DFT results

compound; space group; functional; result; experiment
CdZnS2; P-6m2; rev-vdW-DF2; "crystallographic density Dx 3.853 g cm⁻³; average nearest-neighbor distance 2.379 Å; unit-cell parameter a 4.033 Å; unit-cell edge length c 14.80 Å; mean bond length between the Cd site and its 3 nearest neighbours 2.422 Å"; -
cesium gold indium chloride Cs2AuInCl6; P4/mmm; PBEsol; "crystallographic density Dx 4.605 g cm⁻³; average nearest-neighbor distance 2.746 Å; unit-cell parameter a 5.140 Å; unit-cell edge length c 10.79 Å; mean bond length between the Cl site and its 2 nearest neighbours 2.612 Å"; -
beryllium calcium oxide Be3CaO4; Amm2; PBE; "crystallographic density Dx 2.778 g cm⁻³; average nearest-neighbor distance 1.679 Å; unit-cell parameter a 2.877 Å; b 6.967 Å; unit-cell edge length c 7.817 Å; mean bond length between the Ca site and its 4 nearest neighbours 2.131 Å"; -
barium lanthanum silicide Ba3LaSi8; Cmmm; PBEsol; "crystallographic density Dx 4.558 g cm⁻³; average nearest-neighbor distance 2.690 Å; unit-cell parameter a 8.305 Å; b 9.621 Å; unit-cell edge length c 7.073 Å; mean bond length between the La site and its 12 nearest neighbours 3.354 Å"; -
lanthanum scandium aluminum oxide LaScAl2O6; I-42m; PBEsol; "crystallographic density Dx 5.488 g cm⁻³; average nearest-neighbor distance 1.971 Å; unit-cell parameter a 5.211 Å; unit-cell edge length c 7.439 Å"; -
ZrMo2 Laves phase; -; PBE; "crystallographic density Dx 8.518 g cm⁻³; average nearest-neighbor distance 2.847 Å; unit-cell parameter a 7.615 Å; mean bond length between the Mo site and its 6 nearest neighbours 2.692 Å"; density 8605 kg/m³ (C15 Laves, polycrystal, theoretical density from lattice constant, XRD), a = 7.596 Å (C15)
tin rhenium telluride SnReTe4; P3m1; r2SCAN+rVV10; "crystallographic density Dx 7.870 g cm⁻³; average nearest-neighbor distance 2.818 Å; unit-cell parameter a 3.974 Å; unit-cell edge length c 12.58 Å; mean bond length between the Re site and its 6 nearest neighbours 2.719 Å"; -
Te2MoO9; P4/mmm; LDA; "crystallographic density Dx 5.101 g cm⁻³; average nearest-neighbor distance 1.882 Å; unit-cell parameter a 3.774 Å; unit-cell edge length c 11.32 Å; mean bond length between the Te site and its 6 nearest neighbours 1.890 Å"; -
CTe3O; Cm; rev-vdW-DF2; "crystallographic density Dx 6.136 g cm⁻³; average nearest-neighbor distance 2.251 Å; unit-cell parameter a 14.35 Å; b 3.349 Å; unit-cell edge length c 9.478 Å; β (conventional cell) 102.4 deg"; -
hafnium niobium vanadium silicide HfNbVSi6; P2; PBE; "crystallographic density Dx 6.199 g cm⁻³; average nearest-neighbor distance 2.553 Å; unit-cell parameter a 4.762 Å; b 6.599 Å; unit-cell edge length c 4.805 Å; β (conventional cell) 119.5 deg"; -
indium gold oxide InAuO; Cmme; PBE; "crystallographic density Dx 8.401 g cm⁻³; average nearest-neighbor distance 2.157 Å; unit-cell parameter a 6.420 Å; b 8.471 Å; unit-cell edge length c 4.765 Å; mean bond length between the Au site and its 2 nearest neighbours 2.034 Å"; -
Pb2AlSbO6; P4/mmm; PBEsol; "crystallographic density Dx 9.036 g cm⁻³; average nearest-neighbor distance 2.087 Å; unit-cell parameter a 3.928 Å; unit-cell edge length c 7.850 Å; mean bond length between the Al site and its 6 nearest neighbours 1.958 Å"; -